compound	space group	case	method	remark	result
MgO	-	Ga(Mg)–Ti(Mg) center, charge 0, spin 1/2, about C2v symmetry, nucleus: O with 5 Mg at 2.10 to 2.14 Å and 1 Ti at 2.11 Å, 2.11 Å from the atom with the most spin, mean of 2 alike	r²SCAN on HSE06 geometries	this charge is never the stable one	¹⁷O CQ 1.09 MHz; N↑ − N↓ in the atom's Voronoi cell 0.034 electrons
C₂H₄ on the fluorinated anatase TiO₂(101) surface, terminal F 5.2 nm⁻², bridging F 5.2 nm⁻²	-	coverage 0.86 per nm², intact	r²SCAN+rVV10	-	shortest adsorbate-surface C(ads)···F(surf) contact (non-bonded) 3.04 Å; largest C-C bond length change, adsorbed minus free molecule 0.001 Å; largest-magnitude change in C-H bond length on adsorption (signed) 0.001 Å
amorphous mixed oxide of indium, gallium and zinc in the atomic proportions 2:1:3	-	Ga atom (bonded to 4 O; 3.93 Å from the defect) at an O vacancy (charge 0; the missing O was bonded to 2 In, 1 Ga and 1 Zn; nearest metals In at 1.7 Å, Zn at 1.9 Å, Ga at 2.1 Å, In at 2.7 Å and Zn at 3.7 Å)	HSE06 on r²SCAN geometries	such values missed their lab check; a learned potential made the glass; the sign means little, as η is near 1	⁷¹Ga NMR quadrupolar coupling parameter C_Q -13.9 MHz
Ru₂Al₃	I4/mmm	freestanding 0.65 nm (110) film, 3 atomic layers, 300 K, current along [1-1-1]	PBEsol + non-self-consistent spin-orbit coupling on rescaled r²SCAN geometries	not checked against measurements	G_ball/W (ΔEF = -0.2 eV) 3.66 G₀/nm; G_ball/W (ΔEF = -0.1 eV) 4.13 G₀/nm; G_ball/W (ΔEF = +0.1 eV) 4.21 G₀/nm; G_ball/W (ΔEF = +0.2 eV) 4.16 G₀/nm
amorphous mixed oxide of indium, gallium and zinc in the atomic proportions 1:4:1	-	O atom (bonded to 1 In, 1 Ga and 2 Zn; 3.88 Å from the defect) at interstitial H (charge +1; as a hydroxyl; nearest metals Ga at 2.4 Å, Zn at 2.5 Å, In at 2.6 Å, In at 2.8 Å and Zn at 3.4 Å)	r2SCAN meta-GGA	not checked against measurements; a learned potential made the glass; without the cell's charged background, about 0.2 eV higher per unit of positive charge; with the core hole its sign may differ	O 1s XPS binding energy shift (initial-state approximation) referenced to the mean of all O sites in the defect-free film -0.13 eV; initial-state ΔBE(O 1s) vs. the same atom without the defect 0.24 eV
a shorted capacitor of polar (Pca21) Hf0.5Zr0.5O2 (001) between Zr(0001) electrodes	-	8 cation planes thick, ordered alloy, hcp Zr strained to fit the film, abrupt single-domain model, polarization counted from cubic fluorite	TASK on r²SCAN+rVV10 geometries	the same calculation in r2SCAN+rVV10 missed its lab check; the electrode is strained by up to 6.6%; an electrode reconstructed; includes any change in the interface's bonding	n-type SBH difference between polarization states (away from minus toward the electrode) -0.57 eV
CuAu-type InGaAs₂	-	Au(Ga), an ordered alloy, in its lowest form at each charge	DD-r²SCAN	not checked against measurements	lowest principal elastic dipole moment at charge -1 and EF = Ev (positive sign: defect expands the lattice) -0.4 eV; second-largest principal value of the elastic dipole tensor Pij at q = -1 with the Fermi level at the valence band edge (positive sign for expansion) 2.5 eV; maximum eigenvalue of the elastic dipole tensor Pij for q = -1 and EF = E_VBM (positive = expansive) 2.5 eV
monoclinic HfO2	P21/c	vacancy of O next to a vacancy of O, on the O site with 4 Hf neighbours at a mean 2.20 Å and the O site with 4 Hf neighbours at a mean 2.20 Å, net spin 0 μB at charge -2 and 1 μB at charge -3	r2SCAN meta-GGA	the spin is unsure; one charge would lose its carrier to a band	generalised configuration coordinate offset ΔQ between the -2 and -3 charge states 1.34 amu^½ Å; largest atomic displacement between the -2 and -3 charge states 0.04 Å
isolated slab with 6 metal-atom layers built from bulk ferroelectric Pca21 HfO₂ in the (111) orientation	-	polar axis c, 1×2 cell, with 2 × (OH⁻ added on the positive face and H⁺ added on the negative face), doped with 2 Y for Hf and 1 O vacancy per 90 Å² cell, dopants in the outermost cation layer at the polarization's negative face	r²SCAN+rVV10	not checked against measurements	solution energy E_sol with respect to C-type Y₂O₃ and monoclinic HfO₂ -0.721 eV per Y
amorphous mixed oxide of indium, gallium and zinc in the atomic proportions 1:1:2	-	O atom (neighbours Ga at 1.91 Å (which has 4 O), Zn at 1.94 Å (4 O), Zn at 1.99 Å (3 O), Zn at 2.13 Å (4 O); 2.28 Å from the defect) at an O vacancy (charge +2; the missing O was bonded to 1 Ga and 3 Zn; nearest metals Zn at 2.2 Å, Zn at 2.3 Å, Zn at 2.3 Å, Ga at 2.7 Å and Zn at 3.2 Å), 1 eV broadening, energy scale calibrated to ZnO's measured peak	LAK with a full core hole on r²SCAN geometries	not checked against measurements; a learned potential made the glass	O K-edge absorption intensity at the top of peak 1 of 2 (as a cross section) 1.00 Mb; σ_peak (O K-edge, 2nd of 2 peaks) 0.54 Mb
monoclinic Ga₂O₃	-	Rh(Ga), charge +2, spin 1, on the Ga site with 6 O at a mean 2.00 Å, about Cs symmetry, nucleus: Ga with 4 O at 1.81 to 1.91 Å, 3.41 Å from the atom with the most spin, mean of 2 alike	r²SCAN on HSE06 geometries	the isotropic part lacks core polarization; in a test radical the isotropic part was over 25% off the all-electron value	Fermi contact term for ⁶⁹Ga -15.5 MHz; b(⁶⁹Ga) (axial hf term, A∥ = a + 2b) 0.81 MHz
CH₂CH₂CO(a) → CHCH₂CO(a) + H(a) on the Ir(100) facet	-	-	rev-vdW-DF2	this method missed its lab check	forward barrier Ea,fwd, referenced to the adsorbed reactant 0.36 eV
reaction of the HF₂⁻ anion with Si(OH)₃–OSi(OH)F₂ (model compound for SiO₂) that cleaves the Si–O linkage in water	-	3 further explicit waters, etchant at 1 mol/L, associative path	PBE0-D3(BJ)/SMD//B3LYP-D4	this method missed its lab check	log10(k_Eyring/s⁻¹) per bond at 25 °C with 1 mol/L etchant 4.9
the gas-phase protolysis SiBr3NH2 + NH3 → SiBr2(NH2)2 + HBr	-	-	transition-state theory with Eckart tunneling on ωB97M-V//ωB97X-D3(BJ)	this method missed its lab check on rates	log₁₀ reaction probability per collision (100 °C, high-pressure limit) -7.6; log₁₀ reaction probability per collision (200 °C, high-pressure limit) -7.2; log₁₀ reaction probability per collision (300 °C, high-pressure limit) -6.8; log₁₀ reaction probability per collision (400 °C, high-pressure limit) -6.6
bare (101̄0) face of GaN	-	C atom (bonded to H and 2 C; C-C 1.39 Å) of intact adsorbed pyridine, coverage 1.01 per nm²	r²SCAN on r²SCAN+rVV10 geometries	less sure, as electrons probably drifted into a level that the hole pulls down	net Bader charge of the core-ionized carbon atom, core-hole charge included -1.21 e; core-hole-induced increase in the adsorbate's Bader electron count (overestimates CT) 0.31
amorphous In-Ga-Zn oxide (In:Ga:Zn = 10:1:1)	-	In atom (bonded to 5 O; 3.47 Å from the defect) at interstitial H (charge -1; as H on metal; nearest metals In at 1.7 Å, In at 2.0 Å, In at 3.1 Å, In at 3.5 Å and Ga at 3.7 Å)	LAK on r²SCAN geometries	such values missed their lab check, which had only other elements; a learned potential made the glass; usually not the lowest form at this charge	C_Q (e²qQ/h) of ¹¹⁵In 296 MHz